Calculated properties

compound & space group & system & method & result \\
\hline
VHf2TaSi4 & Pmmm & at 3 GPa & r2SCAN & longest V bond length in the first coordination shell 2.519 Å; relative volume variation -1.981 % \\
monoclinic Bi$_3$SbV$_4$O$_{16}$ & P2, #3 & -1.6% biaxial strain in the (100) plane & r2SCAN & longest V bond length in the first coordination shell 1.805 Å; (100) out-of-plane strain 1.236 % \\
orthorhombic Au$_3$Pd$_4$V & Fmmm, #69 & -2% biaxial strain in the (001) plane & r2SCAN & longest V bond length in the first coordination shell 2.789 Å \\
V8O15 & P-1 & +0.75% uniaxial strain along [010] & r2SCAN & longest V bond length in the first coordination shell 2.147 Å; average strain perpendicular to the loading direction -0.164 % \\
monoclinic Pt$_3$Pd$_5$V$_4$ & C2, #5 & +3% biaxial strain in the (001) plane & r2SCAN & longest V bond length in the first coordination shell 2.950 Å; (001) out-of-plane strain -3.333 % \\
monoclinic VZrS$_3$Se & Pm, #6 & -0.75% uniaxial strain along [010] & rVV10 & longest V bond length in the first coordination shell 2.517 Å; average strain perpendicular to the loading direction 0.173 % \\
orthorhombic Mn$_3$V$_6$TiZr$_2$ & Immm, #71 & +1% uniaxial strain along [001] & r2SCAN & longest V bond length in the first coordination shell 3.168 Å; average strain perpendicular to the loading direction -0.306 % \\
V3Cr3Ge2 & Pmm2 & - & r2SCAN & longest V bond length in the first coordination shell 2.842 Å \\